DFT results

[CHGNet 0.3.0 (machine-learned potential)] tetragonal ZrO₂, -2.4% isotropic strain within the (001) plane: strain energy per atom = 17.70 meV atom⁻¹, average in-plane normal stress (+ tensile, − compressive) = -10.48 GPa